Simulation summary

PBEsol gives the As_Ge defect (site 2 of 7) in Ge7Si5Sn2 [P1] (1 in 14) (remark: doubtful) a substitution energy of 0.30 eV.
PBEsol gives the (100) surface of InAlO3 [Pnma] (10.5 Å film) an electron affinity (EA) of 4.99 eV.
WC gives a neutral Mg-on-Bi antisite in a sheet of MgZnBi (24-atom cell, from the pure elements) (remark: doubtful: it includes the strain energy of another functional's geometry) a defect formation enthalpy ΔHf of 1.00 eV.
optB88-vdW gives In4Rh3 [R-3m] (remark: doubtful: it includes the strain energy of another functional's geometry) an enthalpy of formation of -0.30 eV atom⁻¹.
BEEF-vdW gives Au8Cu (001) [I4/mmm] (7.9 Å film) (remark: doubtful: it includes the strain energy of another functional's geometry) a surface energy γ of 0.89 J/m^2.
BLYP+D3 gives a neutral H interstitial in Sr2TeBr2 [R-3m] (35-atom cell, from the pure elements) (remark: doubtful: it includes the strain energy of another functional's geometry) a defect formation enthalpy ΔHf of 1.68 eV.
PBEsol gives double perovskite Ca2FeO6Os (remark: doubtful) a mean atomic volume of 11.1 A^3/atom.
BLYP gives a neutral Cu vacancy in IrCu2Al3 [P4/mmm] (24-atom cell) a DOS within ~0.4 eV of EF of 0.315 states/eV per atom.
r2SCAN predicts that GeIrTi (010) [Pnma] (5.9 Å film) has a surface energy γ of 2.00 J/m^2.
r2SCAN predicts that the Ti_Cu^{0} defect in CuTi6Zn [P4/mmm] (32-atom cell) has a DOS within ~0.4 eV of EF of 1.236 states/eV per atom.
HSE06 predicts that NbW2 (100) [Cmmm] (9.6 Å film) has a calculated energy gap of 0.00 eV.
r2SCAN gives SnGe2SiO8 [P2/m] an enthalpy of formation of -2.02 eV atom⁻¹.
PET-OMat-S+D3(BJ) (machine-learned potential) gives a sheet of ordered Hf0.6Zr0.4S0.2Se1.8 [Cm] (1 layer) an enthalpy of formation of -1.27 eV atom⁻¹.
HSE06 predicts that Co3GaMg2 (10-10) [P63/mmc] (8.4 Å film) has a net magnetization of 0.98 Bohr magnetons per atom.
HSE06 predicts that ordered In0.2Ga0.8Sb (100) [I-4] (14.7 Å film) has a calculated Eg^dir of 1.230 eV.
PBEsol gives Nb2Se [C2/m] an enthalpy of formation of -0.58 eV atom⁻¹.
vdW-DF2 gives the N_S defect (site 1 of 4) in 6R-S2Ta (1 in 16) (remark: doubtful: it includes the strain energy of another functional's geometry) a substitution energy of 0.07 eV.
HSE06 gives the Co_Y^{0} defect in Co4MnY [F-43m] (24-atom cell) a DOS within ~0.4 eV of EF of 0.328 states/eV per atom, a spin polarization near the Fermi level of -35.01 % and a max. atomic spin moment ms of 4.079 μ_B.
HSE06 predicts that Ba3Mg2 (101) [P4/mmm] (8.4 Å film) (remark: doubtful: it includes the strain energy of another functional's geometry) has a surface energy γ of 0.45 J/m^2.
PET-OMat-S (machine-learned potential) predicts that the Nb_Ag^{0} defect in AgCo3Nb2 [Ama2] (36-atom cell, from the pure elements) has a defect formation enthalpy ΔHf of -1.19 eV.
MS-PBEl gives Pd2ScY (110) [P4/mmm] (4.7 Å film) a work function of 3.03 eV.
As measured, AlPd (phase not stated) has a formation enthalpy of -180 kJ/mol. r2SCAN predicts that B20 AlPd has an enthalpy of formation of -0.93 eV atom⁻¹.
HSE06 gives the V_Ag^{0} defect in a sheet of AgBSe2 (32-atom cell, from the pure elements) (remark: doubtful: it includes the strain energy of another functional's geometry) a defect formation enthalpy ΔHf of 1.20 eV.
LAK gives the Ru_Zr^{0} defect in Ru2ScZr [Fm-3m] (32-atom cell) (remark: doubtful: the average over energy may be far from the value at the Fermi level itself, and can even change the other way) a DOS within ~0.4 eV of EF of 0.461 states/eV per atom.
PBEsol predicts that the (010) surface plane of tsumgallite (GaHO2) (4.5 Å film) has a surface energy γ of 1.23 J/m^2.
MS-PBEl gives the V_Hf^{0} defect (site 3 of 3) in Hf3S2Se8Ta2 [Cm] (30-atom cell) a DOS within ~0.4 eV of EF of 0.238 states/eV per atom.
PET-OMAD-S (machine-learned potential) gives Al3PtTi2 [Cmmm] a wavenumber of the lowest-lying optical phonon at the Brillouin zone centre (negative if imaginary) of 104.6 1/cm.
PBEsol predicts that Cu4Pt3 (100) [I4/mmm] (6.8 Å film) has a work function of 4.85 eV.
PBEsol gives In3PbRu2 [Fmmm] a mean atomic volume of 21.3 A^3/atom.
r2SCAN predicts that AlC2SiTi4 (11-20) [P-6m2] (6.1 Å film) has a surface energy γ of 2.51 J/m^2.
HSEsol predicts that the Se_i^{0} defect in Pd5Se8 [I-4m2] (26-atom cell) has a DOS within ~0.4 eV of EF of 0.301 states/eV per atom.
PBEsol predicts that C2Hf2NZr [Cm] has an enthalpy of formation of -1.37 eV atom⁻¹.